DFT results

## 4H-SiC, S<sub>C</sub>-F<sub>i</sub>, lowest-energy configuration for each charge state
DD-r2SCAN results
remark: not checked against measurements
relaxation volume ΔV<sub>rel</sub> of the -1 charge state, Fermi energy at the valence band edge: 18.5 Å3
relaxation volume of the defect with charge -1, electron chemical potential at the CBM: 18.0 Å3
∂E^f/∂ε<sub>biax</sub>, (001) plane, tensile ε > 0, q = -1, E<sub>F</sub> = VBM: -460 meV/%
minimum ∂E<sub>form</sub>/∂ε over orientations, uniaxial tension along [100] with lateral relaxation, charge state -1, Fermi level at E<sub>v</sub>: -193 meV/%
upper limit over orientations of the formation energy vs. tensile strain slope, uniaxial stress along [100], charge -1, Fermi energy at the valence band edge: -166 meV/%